Calculated properties

[optB88-vdW//rev-vdW-DF2] dissociation of adsorbed CH3OH into adsorbed CH2OH and H on the Si/Ti-terminated Ti5Si3(0001) surface (remark: not checked against measurements; the program warned about an electronic state): energy change of the surface reaction, each species adsorbed on its own = -1.67 eV